Simulation summary

Within GFN1-xTB (tight binding), trigonal InAl5P2As4 (P3m1) (-1.5% biaxial strain in the (0001) plane) is found to have a ΔE vs. the undeformed cell of 3.735 meV atom⁻¹ and an average in-plane stress (tensile positive) of -1.868 GPa.
orthorhombic InAl7N2P6 (Pmm2) (+1.2% uniaxial strain along [010]) was studied in r2SCAN-L, where its ΔE vs. the undeformed cell equals 1.199 meV atom⁻¹ and its uniaxial stress σ (positive in tension) equals 1.803 GPa.
Within SevenNet-l3i5 (machine-learned potential), tetragonal Ca3CuN2O (P4/mmm) (+3% uniaxial strain along [001]) is found to have a ΔE vs. the undeformed cell of 5.369 meV atom⁻¹ and a uniaxial stress σ (positive in tension) of 3.547 GPa.
cubic AgBC4N4 (P-43m) (-0.8% uniaxial strain along [001]) was studied in PBEsol, where its ΔE vs. the undeformed cell equals 0.041 meV atom⁻¹ and its uniaxial stress σ (positive in tension) equals -0.054 GPa.
Nb3CN2 (Immm) (+1.5% shear strain between [010] and [001]) was studied in PET-OMAD-S (machine-learned potential), where its ΔE vs. the undeformed cell equals 0.996 meV atom⁻¹ and its shear stress equals 1.939 GPa.
monoclinic C5H4N2O2 (P2_1/m) (-1% uniaxial strain along [010]) was studied in rVV10, where its ΔE vs. the undeformed cell equals 0.078 meV atom⁻¹ and its uniaxial stress σ (positive in tension) equals -0.256 GPa.
Within r²SCAN, YCuSnS3 (P21/m) (+1.5% biaxial strain in the (001) plane) is found to have a ΔE vs. the undeformed cell of 2.497 meV atom⁻¹ and an average in-plane stress (tensile positive) of 1.178 GPa.
Within MACE-MPA-0 (machine-learned potential), orthorhombic SiO2 (P2_12_12_1) (+1% biaxial strain in the (001) plane) is found to have a ΔE vs. the undeformed cell of 0.508 meV atom⁻¹ and an average in-plane stress (tensile positive) of 0.512 GPa.